formula; space group; system; functional; net μ_spin per cell [μB]; largest local magnetic moment (spin contribution) [μB]
Ag2BiO3; Pnn2; Br substituting for O (site 1 of 3), 1 in 12; DFT (PBEsol); 0.921; 0.129